* RuO2 (P42/mnm): PBEsol cell length a 4.466 Å, cell length c 3.092 Å, density ρ 7.167 g/cc, average distance from each atom to its closest neighbor 1.933 Å; vs lab value: a = 4.52, c = 3.12 Å (C4 (rutile) type), density = 7.05 g/cm³
* layered perovskite LaO7RbTa2, +3% equibiaxial strain in (110): r2SCAN cell length a 3.908 Å, cell length c 11.58 Å, density ρ 6.562 g/cc, average distance from each atom to its closest neighbor 2.124 Å, shortest Ta nearest-neighbour distance 1.794 Å, maximum first-shell bond length around tantalum 2.001 Å; vs lab value: unstrained LaO7RbTa2 (tetragonal layered perovskite, P4/mmm): a = 3.881, c = 11.121 Å (powder, X-ray diffraction)
* orthorhombic O4VW (Pmma), [100] axis strained uniaxially by -0.5%: PBE cell length a 5.779 Å, unit-cell edge length b 3.941 Å, cell length c 9.191 Å, density ρ 4.740 g/cc, average distance from each atom to its closest neighbor 1.871 Å, shortest W nearest-neighbour distance 1.882 Å
* Tm2CoGa3 (P63/mmc): PBE cell length a 5.434 Å, cell length c 8.375 Å